First-principles data

With DFT (PBEsol), we obtain for Pt₃Rh (Pm3̄m) (at a pressure of 2 GPa) a density of states within about 0.2 eV of the Fermi level of 1.776 states/eV per atom.
Calculations on TaPt₂S₃Se₃ (P3m1) with HSE06+D3(BJ) yield a density of states within about 0.2 eV of the Fermi level of 0.202 states/eV per atom, a shear modulus (Hill average) of 39.36 GPa, a Young's modulus (Hill average) of 96.70 GPa, an elastic constant C11 of 188.3 GPa, an elastic constant C12 of 58.71 GPa and an elastic constant C13 of 33.03 GPa.